| crystal | space group | case | functional | result |
|---|---|---|---|---|
| Hg2MnZnS2Se2 | P1 | +3% biaxial strain in the (001) plane | r²SCAN | highest Γ-point phonon frequency of the simulation cell 269.8 cm-1; largest local spin magnetic moment μ$_{spin}$ 4.399 Bohr magnetons; E$_{strained}$ − E$_{unstrained}$ 12.25 meV per atom; average in-plane normal stress (+ tensile, − compressive) 2.586 GPa |
| Pd$_{3}$AgCu$_{2}$ | P4/mmm | - | GGA-PBEsol | ρ × λ parallel to the c axis 15.86 10⁻¹⁶ Ω m²; Poisson's ratio (Hill) 0.389; aggregate compressional wave velocity V$_{P}$ 4.530 km/s; transverse sound velocity v$_{t}$ of the polycrystalline aggregate 1.932 km/s; Debye temperature derived from elastic moduli 270.6 K |